Calculated properties

amorphous SiO₂ surface bearing 4.1 OH groups per nm², reaction [C5H13O2Si]* + Ru(PhEt)(Et-chd) → [C5H13O2Si]Ru(PhEt)* + Et-chd (Ru(PhEt)(Et-chd) = (1-ethyl-1,4-cyclohexadiene)(ethylbenzene)ruthenium) at a full inhibitor layer of trimethoxy(propyl)silane (bound by Si(nPr)(OMe)3 + H* → SiC5H13O2* + CH4O; 2.8 per nm²), less one molecule per cell,, 1.45 nm² cell / r2SCAN+rVV10 (remark: not checked against measurements; from a constrained structure, not a true saddle; one patch of a glass that a learned potential made; the constraint may raise the top; the products lie above the transition state; the slab has a lower form) / transition-state energy (relative to the separated reactants): 2.02 eV
the gas-phase dissociation Cu(acac)(OH2) → Cu(acac) + H2O, acac: acetylacetonato / ωB97M-V//ωB97X-D3(BJ) (remark: not checked against measurements) / bond dissociation energy at 0 K: 0.67 eV
(110) face of silicon capped with hydrogen atoms, reaction SnH4(g) + H* → SnH3* + H2(g) (exchange with a surface group; the molecule's Sn atom gives one of its own H atoms to the leaving group, and takes the surface's) at a surface Si atom, 1.25 nm² cell / transition-state theory on HSE06-D3(BJ)//r2SCAN+rVV10 (remark: not checked against measurements) / log10 of the rate of crossing the barrier in s⁻¹ (from the gas at 1 Torr, per free site, 400 °C): -9.4 / log10 of the rate of crossing the barrier in s⁻¹ (from the gas at 1 Torr, per free site, 600 °C): -6.1 / log10 of the rate of crossing the barrier in s⁻¹ (from the gas at 1 Torr, per free site, 800 °C): -4.0 / log10 of the rate of crossing the barrier in s⁻¹ (from the gas at 1 Torr, per free site, 1000 °C): -2.6 / log10 of the rate constant of crossing the barrier in s⁻¹ (from the adsorbed state, 400 °C): -1.8 / log10 of the rate constant of crossing the barrier in s⁻¹ (from the adsorbed state, 600 °C): 1.7
wurtzite AlN with 4.17% B and 4.17% La on the cation sublattice, stress-free, one quasi-random Al44B2La2N48 cell, single domain / r2SCAN+rVV10 (remark: this method missed its lab check) / piezoelectric constant d33: 5.7 pm/V / piezoelectric constant d31: -2.3 pm/V / piezoelectric constant d15: -3.6 pm/V / piezoelectric constant d33,f of a clamped film (along c): 4.30 pm/V
SiFI₂* → SiFI* + I* on the Si-terminated CoSi₂(111) surface / optB88-vdW//rev-vdW-DF2 (remark: the same calculation in rev-vdW-DF2 missed its lab check) / activation barrier from the adsorbed reactant: 0.05 eV
aluminum nitride, Pd substituting for Al (Pd_Al), neutral, 3 unpaired electrons, averaged over directions / PBEsol (partly with r2SCAN force constants) + T-matrix and Boltzmann transport (remark: the same calculation in r2SCAN missed its lab check; leaves out scattering by the defect's spin or reorientation) / lattice thermal conductivity at 300 K (1e17 defects/cm³): 310 W/(m K) / lattice thermal conductivity at 300 K (1e18 defects/cm³): 295 W/(m K) / lattice thermal conductivity at 300 K (1e19 defects/cm³): 241 W/(m K) / lattice thermal conductivity at 300 K (1e20 defects/cm³): 122 W/(m K) / lattice thermal conductivity at 300 K (1e21 defects/cm³): 34.7 W/(m K)
bare Cu(110) following iodine adsorption, 5.6 × 10¹⁴ cm⁻² I added, reaction 1/2 I2(g) → I(surface), 0.72 nm² cell / RPBE//r2SCAN+rVV10 (remark: r2SCAN+rVV10 missed its lab check) / mean reaction energy (from zero up to this coverage): -1.33 eV / mean reaction energy (from 2.8 per nm² up to this coverage): -1.22 eV
trigonal Pt₂Al₃ (space group #164), Al on the Pt site (Al_Pt) / PBEsol + dilute-defect thermodynamics with r2SCAN vibrations (remark: not checked against measurements) / log10 of the equilibrium concentration per lattice site at 400 °C (stoichiometric crystal): -12.1 / log10 of the equilibrium concentration per lattice site at 400 °C (0.2 at.% excess Al): -2.7 / log10 of the equilibrium concentration per lattice site at 400 °C (0.2 at.% excess Pt): -22.6
monoclinic hafnium oxide, O self-interstitial next to the O self-interstitial (Oᵢ–Oᵢ), charge +1, spin 1/2, about C1 symmetry, nucleus: O with 1 O at 1.46 Å and 3 Hf at 2.17 to 2.29 Å, part of the defect, 4.71 Å from the atom with the most spin / r2SCAN on HSE06 geometries (remark: in a test radical the isotropic part was over 25% off the all-electron value) / isotropic ¹⁷O hyperfine coupling a: 0.10 MHz / axial ¹⁷O hyperfine coupling b (A∥ = a + 2b): -0.10 MHz
second transition state in the aqueous cleavage of the Si-H bond of Si(GeH3)2(SiH3)-H (a cluster model of SiGe) by HF2⁻, 3 further explicit waters, etchant at 1 mol/L, associative path; at this point: Si-H breaks and H transfer / ωB97M-V/SMD//B3LYP-D4 / Si-H Wiberg bond order (bond to the leaving group): 0.32 / intrinsic atomic orbital charge on the central Si: 0.49 e / intrinsic atomic orbital charge on the leaving H: -0.28 e
gas-phase ion-pair formation e⁻ + Si(GeH3)(OMe)3 → Si(GeH3)(OMe)2⁺ + OCH3⁻ + e⁻ / PBE0-D3(BJ)//ωB97X-D3(BJ) (remark: not checked against measurements) / thermochemical threshold energy at 0 K: 9.42 eV
hafnon (hafnium silicate), Hf vacancy (V_Hf), charge +1, spin 1/2, about C1 symmetry, nucleus: Hf with 8 O at 2.05 to 2.38 Å, 2.34 Å from the atom with the most spin / r2SCAN on HSE06 geometries (remark: the state is in doubt; the isotropic part lacks core polarization) / isotropic ¹⁷⁷Hf hyperfine coupling a: -12.1 MHz / axial ¹⁷⁷Hf hyperfine coupling b (A∥ = a + 2b): -0.61 MHz
N_O defect in amorphous InGaZnO₄ with a low mass density of 5.53 g cm⁻³, at an O site originally bonded to Ga at 1.88 Å, Zn at 1.96 Å, Zn at 2.03 Å, Zn at 2.12 Å / DD-PBE0 (remark: a learned potential made the glass; not checked against measurements, and a related check on crystals missed; a single hole may be bound too weakly; one site in one model; includes a lasting rearrangement of the glass) / effective correlation energy U: -0.77 eV
the gas-phase dissociative electron attachment e⁻ + Nb(SH)5 → Nb(SH)4 + SH⁻ / PBE0-D3(BJ)//ωB97X-D3(BJ) (remark: not checked against measurements) / thermochemical threshold energy at 0 K: -0.20 eV
the gas-phase dissociation Co(CO)⁻ → Co⁻ + CO / ωB97M-V//ωB97X-D3(BJ) (remark: not checked against measurements; unsure, as CCSD(T) disagrees; spin-contaminated) / dissociation energy at 0 K: 0.61 eV
bare Ru(0001), tricarbonyl(trimethylenemethane)ruthenium adsorbed on a full inhibitor layer of HCOOH (bound by HCOOH → CHO2* + ½ H2; 7.6 per nm²), less one molecule per cell,, 1.57 nm² cell / optB88-vdW//r2SCAN+rVV10 (remark: not checked against measurements; the inhibitors move aside, over an unknown barrier) / molecular adsorption energy (negative if bound): -0.78 eV
non-crystalline In–Ga–Zn oxide with [In]:[Ga]:[Zn] = 10:1:1, O atom (bonded to 4 In; 3.11 Å from the defect) at an O vacancy holding one H (charge +1; as H on metal; the missing O was bonded to 4 In; nearest metals In at 2.1 Å, In at 2.2 Å, In at 2.3 Å, In at 2.6 Å and In at 3.5 Å) / LAK on r2SCAN geometries (remark: such values missed their lab check; a learned potential made the glass) / quadrupole coupling C_Q of ¹⁷O: -2.33 MHz
m-ZrO₂ (1̄01) slab in vacuum (P21/c, 8 cation layers), with 2 H2O taken up on each face per 35 Å² cell / r2SCAN+rVV10 (remark: not checked against measurements) / energy relative to the bulk monoclinic (P21/c) phase and free H2O at 0 K: 61.1 meV per cation
gallium nitride, Ga vacancy next to B substituting for Ga (V_Ga–B_Ga), net spin 1 μB at charge -2 and 0 μB at charge -3 / DFT-HSE06 (remark: such values missed their lab check) / relaxation energy (charge -2, from the geometry of charge -3): 0.62 eV / Huang Rhys factor (charge -2, from the geometry of charge -3): 13 / effective phonon energy (charge -2, along the -2/-3 configuration coordinate): 43 meV / relaxation energy (charge -3, from the geometry of charge -2): 0.74 eV / Huang Rhys factor (charge -3, from the geometry of charge -2): 14 / effective phonon energy (charge -3, along the -2/-3 configuration coordinate): 47 meV
H abstraction from NH₃* to give NH₂* and H* on Mo(110) bearing 1.7 PhEt per nm², 1.75 nm² cell, PhEt: ethylbenzene / harmonic transition-state theory on rev-vdW-DF2 (remark: this method missed its lab check on clean surfaces' barriers; the search may have missed a lower arrangement of the layer; any barrier to entering the layer is left out) / log10 of the reaction probability per collision from the gas (300 °C, if the layer doesn't block it): -0.8
tetragonal CaGa₂Al₂ (space group #139), r2SCAN structure / r2SCAN + Boltzmann transport with a constant mean free path (remark: this method missed its lab check; the mean Hall coefficient's sign depends on the scattering that is assumed; the bands' parts of the mean Hall coefficient nearly cancel, so unequal scattering could change even its sign; so anisotropic that a polycrystal's value can lie far from the mean) / ordinary weak-field Hall coefficient at 295 K (negative if electron-like) (field along a): 1.47 ×10⁻¹⁰ m³/C / ordinary weak-field Hall coefficient at 295 K (negative if electron-like) (field along c): -3.14 ×10⁻¹⁰ m³/C / ordinary weak-field Hall coefficient at 295 K (negative if electron-like) (averaged over directions): -0.065 ×10⁻¹⁰ m³/C
orthorhombic Re₃B (space group #63), r2SCAN structure, axes a < c < b / HSE06 + Boltzmann transport with a constant mean free path (remark: the same calculation in r2SCAN missed its lab check; so anisotropic that a polycrystal's value can lie far from the mean) / apparent carrier density from the size of the mean Hall coefficient at 295 K: 4.87 ×10²² cm⁻³ / Hall mobility at 295 K per nm of mean free path: 1.36 cm²/(V s)
cubic boron nitride, H at an interstitial site next to O substituting for N (Hᵢ–O_N), charge 0, atom: B with 1 H at 1.11 Å and 3 N at 1.54 Å, 1.1 Å from the defect / r2SCAN ΔSCF (remark: such values missed their lab check, which had only other elements) / core-level B 1s binding-energy shift (relative to the perfect crystal): -1.53 eV / initial-state part of the B 1s shift (relative to the perfect crystal): -1.18 eV / final-state (screening) part of the B 1s shift (relative to the perfect crystal): -0.35 eV
amorphous oxide of In and Zn in the atomic ratio 1:2, Zn atom (bonded to 4 O; 3.87 Å from the defect) at an O vacancy holding one H (charge -1; as H on metal; the missing O was bonded to 4 In; nearest metals In at 1.9 Å, In at 2.2 Å, In at 2.3 Å, In at 2.7 Å and Zn at 2.9 Å) / HSE06 on r2SCAN geometries (remark: such values missed their lab check; a learned potential made the glass; it may ionize in a larger cell; metals trap two of the electrons, and in HSE06 such forms are almost never as stable as charge +1) / quadrupole coupling C_Q of ⁶⁷Zn: -17.7 MHz
the reaction CH3CCHCCH2* → CH3CCHCCH* + H* on Al/Co-terminated CoAl(110) / optB88-vdW//rev-vdW-DF2 (remark: the same calculation in rev-vdW-DF2 missed its lab check) / activation barrier from the adsorbed reactant: 0.28 eV
O vacancy that has trapped two H in amorphous In–Ga–Zn oxide of composition In:Ga:Zn = 1:1:4, mean over sites / DD-PBE0 (remark: a learned potential made the glass; not checked against measurements; a larger cell would probably lower r2SCAN's barrier at some sites) / lowest single-hop barrier (charge 0, from two H on metals to H2): 1.69 eV
a-SiO₂ (1 OH per 6 Si, Si₃₆O₇₅H₆ supercell), reaction Si-O + HF → Si-F + H-O of one molecule with one Si-O bond, at one 1.62 Å bond picked as typical, with the attacked Si bonded to 4 O, and the leaving O to 2 Si at an angle of 142° to the bond / PBE0-D3(BJ) on r2SCAN+rVV10 geometries (remark: the same calculation in r2SCAN+rVV10 missed its lab check on reaction energies; the glass is a bond-switching model) / reaction energy (from the free gas and the empty glass, negative if favourable): -0.07 eV
free-standing brookite TiO₂ nanosheet with (111) faces and 2 cation layers, indexed on a 9.2 × 5.4 × 5.1 Å cell, bare / r2SCAN+rVV10 (remark: not checked against measurements; the k-mesh can miss a band edge) / electron affinity (from the bulk band edge, face with the higher vacuum level): 4.69 eV / electron affinity (from the bulk band edge, face with the lower vacuum level): 4.58 eV
interstitial H near the interface between nitrided SiO₂ and the polar faces of 4H-SiC, 1.5 Å into the amorphous SiO2 from interface 1, the Si face, (0001), of 4H-SiC against nitrided SiO2, bonded to 1 C at charge +2, bonded to 1 C at charge -1 / DFT-HSE06 (remark: one site in one model; includes a wider rearrangement of the stack; not converged with the cell's size; this method missed its lab check) / vertical level above valence band of 4H-SiC (charge +1 to 0): 2.31 eV / relaxation energy after the vertical transition (charge +1 to 0): 0.74 eV / vertical level above valence band of 4H-SiC (charge 0 to +1): 0.64 eV / relaxation energy after the vertical transition (charge 0 to +1): 0.93 eV / mass-weighted displacement ΔQ between the charge states (+1/0): 1.8 amu^½ Å
corundum-type gallium oxide, Fe substituting for Ga (Fe_Ga) / DFT-HSE06 (remark: less sure for a partly filled d or f shell; a charge may not be stable; the host's gap may be too narrow; this method missed its lab check) / transition level above valence band (+2/+1): 0.83 eV / transition level below conduction band (+2/+1): 3.81 eV / transition level above valence band (+1/0): 0.95 eV / transition level below conduction band (+1/0): 3.68 eV
Na–Bi pair (neutral atoms, isolated), lowest electronic state found, relative to the separate atoms / scalar-relativistic LDA (remark: not checked against measurements; lacks spin-orbit coupling, which matters here) / interaction energy (0.9 Å apart): 187.3 eV / interaction energy (1 Å apart): 119.3 eV / interaction energy (1.1 Å apart): 76.70 eV / interaction energy (1.2 Å apart): 50.06 eV / interaction energy (1.3 Å apart): 33.26 eV / interaction energy (1.4 Å apart): 22.47 eV
decomposition SiHCH₂CHCH₂* → SiCH₂CHCH₂* + H* over Si-terminated PtSi(011), indexed with b < a < c / harmonic transition-state theory on RPBE//rev-vdW-DF2 / log10 of the forward rate constant in s⁻¹ (200 °C): 7.0 / log10 of the forward rate constant in s⁻¹ (300 °C): 8.0 / log10 of the forward rate constant in s⁻¹ (400 °C): 8.8 / log10 of the backward rate constant in s⁻¹ (300 °C, per site at unit coverages): 4.4